Ru<sub>3</sub>AlCo<sub>3</sub> (R3m, No. 160), -2.4% uniaxial deformation along [0001] / r2SCAN (remark: not the ground state) / magnetization M 1.17 μ_B/atom
Tl2CuAuI6 (I4/mmm) / PBEsol / atomic volume 35.0 Å³/atom
PbSnTe<sub>2</sub> (P-1, No. 2), P-1-type ordering / PBEsol / atomic volume 32.0 Å³/atom
PdPt<sub>6</sub> (R-3m, No. 166) / PET-OMat-S (machine-learned potential) / atomic volume 15.7 Å³/atom
Pb8S3Se4Te (P4/mmm) / PET-OMat-S (machine-learned potential) (remark: without LO-TO splitting) / highest-frequency Γ mode without LO–TO splitting 199 cm⁻¹
Mo2S2SeTe, sheet / HSE12s / absorbed-to-incident intensity ratio I<sub>abs</sub>/I<sub>0</sub> at 589 nm (free-standing film) 4.646 % / absorbed-to-incident intensity ratio I<sub>abs</sub>/I<sub>0</sub> at 193 nm (free-standing film) 15.60 %
Sc<sub>5</sub>AuAg<sub>4</sub> (P4/mmm, No. 123) / optB86b-vdW / calculated E<sub>g</sub> 0.00 eV
Sc2YS (R-3m) / r2SCAN / bulk modulus B 61 GPa
Mg2Hg3Te5 (I-4m2) / HSE06 / atomic volume 34.7 Å³/atom
BaPdS<sub>2</sub>O (Cmcm, No. 63) / MACE-MPA-0 (machine-learned potential) / lowest optical phonon frequency at Γ (imaginary shown as negative) -62.70 cm⁻¹
K2TiBr4I2 (C2/m) / HSE06 / calculated direct gap E<sub>g</sub>,dir 2.473 eV / median optical transition energy E<sub>med</sub> 7.191 eV
AgCu<sub>2</sub>S<sub>2</sub>O<sub>10</sub> (C2/m, No. 12), -1% uniaxial deformation along [010] / PBEsol / atomic volume 12.0 Å³/atom
RbMgCrCl<sub>6</sub> (P312, No. 149), without spin polarization / LDA (remark: doubtful: it includes the strain energy of another functional's geometry) / E − E(FM start) 1542 meV per Cr atom
Lu2FeGaC (P4/mmm) / PET-OMat-S (machine-learned potential) (remark: without LO-TO splitting) / highest-frequency Γ mode without LO–TO splitting 752 cm⁻¹
BaAg<sub>2</sub> (P6/mmm, No. 191) / mBEEF / density of states within about 0.2 eV of the Fermi energy 0.376 states/eV per atom / average band velocity magnitude at E<sub>F</sub> 6.586 10⁵ m/s
BaSrIn<sub>4</sub>O<sub>8</sub> (Pm, No. 6), external pressure of 8 GPa / PBEsol / calculated E<sub>g</sub> 2.25 eV
Sr4InSi3 (Pmm2) / MACE-MPA-0 (machine-learned potential) (remark: without LO-TO splitting) / highest-frequency Γ mode without LO–TO splitting 273 cm⁻¹
TiNi4S4 (I-42m) / SevenNet-l3i5 (machine-learned potential) / elastic stiffness coefficient c<sub>44</sub> 18.70 GPa / ν (Hill average) 0.389 / longitudinal wave speed c<sub>L</sub> in a polycrystal 4.907 km/s / polycrystalline transverse sound velocity 2.091 km/s / Debye temperature from elastic wave velocities 280.9 K
Cd<sub>3</sub>ZnS<sub>3</sub>Se (P4/mmm, No. 123) / PBEsol / density of states within about 0.2 eV of the Fermi energy 0.192 states/eV per atom / G<sub>VRH</sub> 37.27 GPa / Hill Young's modulus E<sub>H</sub> 97.33 GPa / elastic stiffness coefficient c<sub>11</sub> 137.7 GPa / elastic stiffness coefficient c<sub>12</sub> 54.48 GPa / elastic stiffness coefficient c<sub>13</sub> 55.55 GPa
CoNi<sub>4</sub>Cu<sub>3</sub> (P2/m, No. 10), under biaxial strain of +2% in the (001) plane, other dimensions fixed / HISS (remark: doubtful: the cells may be in different spin or electronic states, so their differences needn't come from the stated change) / density of states within about 0.2 eV of the Fermi energy 0.247 states/eV per atom / electron spin polarization in an energy window around E<sub>F</sub> -15.51 % / maximum atom-resolved spin moment 2.229 μ_B / ΔE vs. the undeformed cell 0.007 meV atom⁻¹ / half-trace of the in-plane stress tensor (compression negative) 3.313 GPa
KRhAu3C6N6 (P312) / LDA (remark: doubtful: it includes the strain energy of another functional's geometry) / formation enthalpy 0.29 eV atom⁻¹
MnSn<sub>2</sub> (I4/mcm, No. 140), +0.8% uniaxial deformation along [001] / PBEsol / magnetization M 0.69 μ_B/atom
In<sub>2</sub>O<sub>2</sub>ClBr (Pmm2, No. 25) / MACE-MPA-0+D3(BJ) (machine-learned potential) / lowest optical phonon frequency at Γ (imaginary shown as negative) 54.31 cm⁻¹
Pb2FeH6 (Fm-3m) / HSE06 / onset of the high-absorption region (α ≥ 10/μm) 3.460 eV / R at 589 nm 24.66 % / index of refraction n for 589 nm light 2.973 / absorption index k at 589 nm 0.018 / index of refraction n for 193 nm light 2.464 / absorption index k at 193 nm 2.997